Computed values

- fluorinated monoclinic HfO2(-111), with 18.3 F per nm², surface F atom (bonded to 2 Hf; 0.3 Å below the adsorbate-free surface's top heavy atom; one of 3 alike) beside intact adsorbed Ta(NMe2)5, coverage 0.76 per nm²: r²SCAN+rVV10 (remark: the surface is metastable, as it has a lower form; a bond of the surface opens) shortest bond length F-Hf 2.11 Å, longest bond length F-Hf 2.14 Å